KNO3 (R32)
functional: SevenNet-0 (machine-learned potential)
lowest optical phonon at the zone centre (negative if imaginary): -29.42 cm⁻¹

Ca$_2$CuGa (Fm$\bar{3}$m)
functional: r²SCAN
density of states within about 0.2 eV of the Fermi level: 0.621 states/eV per atom
mean Fermi velocity: 6.403 10⁵ m/s
Drude plasma energy (mean over directions): 5.551 eV
resistivity times mean free path, ρλ (mean over directions): 11.11 10⁻¹⁶ Ω m²